When Na3LaHo2Te6 (space group C2/m) is calculated with r2SCAN+rVV10, the shortest Ho–Te distance is 3.07 Å, the shortest Na–Te distance is 3.15 Å and the shortest La–Te distance is 3.20 Å.

When Ni5Al3Si2 (space group Cmcm) is calculated with r2SCAN, the n(Ni 3d) per atom summed over filled states is 8.9, the centre of gravity of the occupied Ni 3d states with respect to the Fermi energy is -2.54 eV, the n(Al 3p) per atom summed over filled states is 2.3, the centre of gravity of the occupied Al 3p states with respect to the Fermi energy is -4.43 eV, the n(Si 3p) per atom summed over filled states is 3.0 and the centre of gravity of the occupied Si 3p states with respect to the Fermi energy is -4.49 eV.

We ran HSE06 on monoclinic Rb$_{3}$Tl$_{3}$CrCl$_{8}$ (space group C2/m) and found that its theoretical energy gap is 3.16 eV.

We ran r2SCAN+rVV10 on rhombohedral NaPmTe$_{2}$ (space group R$\bar{3}$m) (remark: 4f levels left out) and found that its convex hull distance ΔE$_{hull}$ is 0.0 meV per atom, its calculated density is 5.42 g cm⁻³ and its formation enthalpy with spin-orbit coupling is -1.567 eV per atom.

When the 119Sn Mössbauer resonance in orthorhombic AgInGaSn (space group Pmm2) is calculated with r2SCAN, the δ(Sn) relative to CaSnO$_{3}$ or SnO$_{2}$ is 2.49 mm/s, the Sn quadrupole splitting is -0.67 mm/s, the EFG tensor eigenvalue V$_{zz}$ for Sn is 7.88 ×10²¹ V/m² and the EFG asymmetry parameter η at the Sn site is 0.44.

We ran r2SCAN on YMg14Zr (space group Pm) and found that its DOS(E$_{F}$) is 0.40 per eV per atom.

We ran r2SCAN+rVV10 shifted to the HSE06 gap on C12H7N2O7Pr (space group Cc) (remark: 4f levels left out) and found that its photon energy at which the direct absorption coefficient reaches 1 μm⁻¹ is 3.04 eV, its theoretical absorption onset relative to the band gap is 0.00 eV, its photon energy at which the direct absorption coefficient reaches 10 μm⁻¹ is 3.06 eV, its linear absorption coefficient (direct transitions, 589 nm) is 0.00 per μm and its ideal solar cell efficiency for a 0.5 μm thick absorber with direct absorption only is 4.1 %.

We ran r2SCAN on tetragonal Sr$_{2}$Ag$_{3}$Ga$_{5}$ (space group P$\bar{4}$m2) and found that its R(450 nm) is 57 %, its R(550 nm) is 61 %, its R(633 nm) is 62 % and its R(650 nm) is 63 %.

When trigonal Zr$_{4}$CSb$_{2}$As (space group P$\bar{3}$m1) is calculated with r2SCAN, the abs. cross section per particle volume (small sphere in water, 400–700 nm) is 15 μm²/μm³ and the abs. cross section per particle volume (small sphere in water, 700–1350 nm) is 5.1 μm²/μm³.

We ran r2SCAN on Zn5Al2S8 (space group I-4m2) and found that its in-plane electron effective mass m*$_{ab}$ is 0.24 m0 and its effective electron mass in the c direction is 0.27 m0.

We ran r2SCAN on Ti3Au4Al2 (space group P-3m1) and found that its Ti 3d PDOS at E$_{F}$ (states/eV/Ti atom) is 0.89, its Au 5d PDOS at E$_{F}$ (states/eV/Au atom) is 0.089 and its Al 3p PDOS at E$_{F}$ (states/eV/Al atom) is 0.19.

We ran r2SCAN+rVV10 on monoclinic C$_{11}$H$_{12}$ClN (space group P2$_{1}$) and found that its m$_{e}$* is 4.90 m0.

We ran r2SCAN on orthorhombic KBa$_{2}$NpO$_{5}$ (space group Immm) and found that its volume per atom is 19.6 Å³ per atom.

When hexagonal La$_{3}$BiN (space group P6$_{3}$/mmc) is calculated with r2SCAN+rVV10, the ΔH$_{f}$ is -1.20 eV per atom.

We ran r2SCAN on tetragonal YbSb2O4Cl (space group P4/mmm) and found that its n(Yb 5d) per atom summed over filled states is 1.1, its Yb 5d-band center vs. VBM (occupied states) is -4.46 eV, its n(Yb 4f) per atom summed over filled states is 13.1, its Yb 4f-band center vs. VBM (occupied states) is -2.07 eV, its n(Sb 5s) per atom summed over filled states is 1.6 and its Sb 5s-band center vs. VBM (occupied states) is -6.51 eV.

We ran r2SCAN on hexagonal Nb$_{3}$Rh$_{2}$In$_{3}$ (space group P$\bar{6}$2m) (remark: metallic, and in good metals electrons carry most of the heat) and found that its ratio of bulk modulus to shear modulus is 2.32, its longitudinal elastic wave velocity (v$_{l}$) is 5.17 km s⁻¹, its v$_{t}$ is 2.71 km s⁻¹, its mean sound speed is 3.03 km s⁻¹, its Debye temp. is 343 K and its lower limit of lattice thermal conductivity is 0.85 W/(m K).